First-principles data

crystal, symmetry, case, functional, EA [eV]
Pb2SnSeTe2, "P3m1, No. 156", "(11-20)-oriented surface, 6.7 Å thick film", SCAN, 4.03
Tl2HgSe2, "Pbam, No. 55", "(010)-oriented surface, 17.1 Å thick film", r2SCAN, 4.26
Rb2CuAuCl6, "I4/mmm, No. 139", "(100)-oriented surface, 3.5 Å thick film", r2SCAN, 5.19
ordered Ga0.2Al0.8P0.4As0.6, "R3m, No. 160", "(11-20)-oriented surface, 4.0 Å thick film", rMGGAC, 3.46